DFT results

Q: What does OFR2 give for CaNiO2 [P4/mmm] (at 4 GPa)?
A: The density of states within about 0.2 eV of the Fermi level is 0.502 states/eV per atom, the mean Fermi velocity is 2.467 10⁵ m/s, the spin polarisation near the Fermi level is -54.55 % and the largest spin moment on one atom is 0.309 μB.

Q: What does DFT (LDA) give for MoNi2Zn [P4/mmm]?
A: The density of states within about 0.2 eV of the Fermi level is 0.682 states/eV per atom and the mean Fermi velocity is 3.731 10⁵ m/s.

Task: estimate the HLE17 result for AlAgF6 [R-3] (-3% uniaxial strain along [0001]) (remark: doubtful: the average over energy may be far from the value at the Fermi level itself, and can even change the other way).
Answer: density of states within about 0.2 eV of the Fermi level 1.350 states/eV per atom

Q: What does TM give for IrPtGe2Si2 [R-3m] (+2.4% biaxial strain in the (0001) plane, other dimensions held)?
A: The density of states within about 0.2 eV of the Fermi level is 0.232 states/eV per atom.

Task: estimate the DFT-PBEsol result for MnNi6Al [P4/mmm] (on the lattice of MnNi6In).
Answer: density of states within about 0.2 eV of the Fermi level 0.931 states/eV per atom, spin polarisation near the Fermi level -25.37 % and largest spin moment on one atom 3.215 μB

Task: estimate the HSE12s result for ScRuCuSn [F-43m].
Answer: density of states within about 0.2 eV of the Fermi level 0.518 states/eV per atom and mean Fermi velocity 6.066 10⁵ m/s

Task: estimate the rMS-RPBEl result for Co8NiPt [P3m1].
Answer: density of states within about 0.2 eV of the Fermi level 0.708 states/eV per atom, spin polarisation near the Fermi level -58.92 % and largest spin moment on one atom 1.874 μB

Q: What does MGGAC give for In3BAs2Sb2 [P3m1]?
A: The density of states within about 0.2 eV of the Fermi level is 0.082 states/eV per atom.

Q: What does DFT-PBEsol give for Au2BiSe [R-3m]?
A: The density of states within about 0.2 eV of the Fermi level is 0.433 states/eV per atom, the mean Fermi velocity is 8.020 10⁵ m/s, the shear modulus (Hill average) is 19.59 GPa, the Young's modulus (Hill average) is 55.04 GPa, the elastic constant C11 is 126.9 GPa and the elastic constant C12 is 74.95 GPa.

Task: estimate the DFT-r2SCAN result for RuCuAl [Imma].
Answer: density of states within about 0.2 eV of the Fermi level 0.555 states/eV per atom, spin polarisation near the Fermi level -28.13 % and largest spin moment on one atom 0.889 μB

Task: estimate the DFT (LDA) result for manganese(II) sulfide [P63mc] (on the lattice of MgS).
Answer: density of states within about 0.2 eV of the Fermi level 0.490 states/eV per atom, mean Fermi velocity 1.620 10⁵ m/s, spin polarisation near the Fermi level -50.80 % and largest spin moment on one atom 4.179 μB
Experiment gives unstrained MnS (wurtzite, P63mc) an ordered moment of 5 μB (for Mn).

Task: estimate the DFT-HSE06 result for YScAu2Cd2 [P4/mmm].
Answer: density of states within about 0.2 eV of the Fermi level 0.312 states/eV per atom

Q: What does DFT-PBEsol give for Ti4Co3Ni [Amm2]?
A: The density of states within about 0.2 eV of the Fermi level is 0.803 states/eV per atom.

Task: estimate the DFT-r2SCAN result for Fe3Ni7 [C2/m] (+1.5% biaxial strain in the (001) plane).
Answer: density of states within about 0.2 eV of the Fermi level 0.595 states/eV per atom, spin polarisation near the Fermi level -53.09 %, largest spin moment on one atom 3.214 μB, energy relative to the unstrained cell 5.185 meV/atom and mean in-plane stress, positive in tension 5.097 GPa

Q: What does DFT-HSE06 give for YFe2Ge2 [I4/mmm]?
A: The density of states within about 0.2 eV of the Fermi level is 0.225 states/eV per atom, the spin polarisation near the Fermi level is -31.74 % and the largest spin moment on one atom is 3.115 μB.

Task: estimate the DFT-PBEsol result for HfPdSb [P-62m].
Answer: density of states within about 0.2 eV of the Fermi level 0.744 states/eV per atom